Task: estimate the MS1 result for trigonal Pb₃Si₂Sn₃ (P3m1) (under biaxial strain of -0.5% in the (0001) plane).
Answer: volume 32.9 Å³ per atom